First-principles data

Within revPBE, MoRu (space group No. 123) (using the NbRu cell parameters) is found to have a DOS within ~0.2 eV of EF of 1.638 states/eV per atom and a mean Fermi speed of 3.899 10⁵ m/s. Within rSCAN, CoCu3 (space group No. 65) is found to have a DOS within ~0.2 eV of EF of 0.495 states/eV per atom, a mean Fermi speed of 4.520 10⁵ m/s, a spin polarization around the Fermi energy of -45.35 % and a largest atomic spin magnetic moment of 1.869 μ_B. Within PBE, Ti3Hf2C2N3 (space group No. 44) (+2% (001) biaxial strain) is found to have a DOS within ~0.2 eV of EF of 0.349 states/eV per atom, an E_strain of 14.21 meV per atom and a direction-averaged in-plane stress σip (positive for tension) of 10.54 GPa. Ti2PbC (space group No. 194) was studied in PBE, where its DOS within ~0.2 eV of EF equals 0.523 states/eV per atom. Within r2SCAN, Cr2CoGa (space group No. 225) is found to have a DOS within ~0.2 eV of EF of 1.083 states/eV per atom, a mean Fermi speed of 2.356 10⁵ m/s, a spin polarization around the Fermi energy of 60.38 % and a largest atomic spin magnetic moment of 2.821 μ_B. Within r2SCAN, TiTaRu2 (space group No. 225) (remark: doubtful) is found to have a DOS within ~0.2 eV of EF of 0.765 states/eV per atom. Within PBEsol, PdPt3Si4 (space group No. 38) (-1% [010] uniaxial strain) is found to have a DOS within ~0.2 eV of EF of 0.141 states/eV per atom, an E_strain of 0.396 meV per atom and a tension-positive uniaxial stress of -0.766 GPa. Within PBE, hcp Re (space group P63/mmc) (+3% biaxial strain in the (11-20) plane, other dimensions held) is found to have a DOS within ~0.2 eV of EF of 0.861 states/eV per atom, an E_strain of 67.56 meV per atom and a direction-averaged in-plane stress σip (positive for tension) of 22.34 GPa. Within WC, ZrPtSi4 (space group No. 38) (12 GPa) is found to have a DOS within ~0.2 eV of EF of 0.441 states/eV per atom. HfZr3Si4 (space group No. 6) (applied [100]–[010] shear of +1.2%) was studied in vdW-DF-cx, where its DOS within ~0.2 eV of EF equals 0.254 states/eV per atom, its E_strain equals 0.636 meV per atom and its stress in shear equals 0.976 GPa. La2FeCoSi2 (space group No. 115) (ε_biax = -1.5% in the (100) plane, all other strains zero) was studied in LDA, where its DOS within ~0.2 eV of EF equals 0.498 states/eV per atom. CaNi2As2 (space group No. 139) was studied in PBE, where its DOS within ~0.2 eV of EF equals 0.524 states/eV per atom.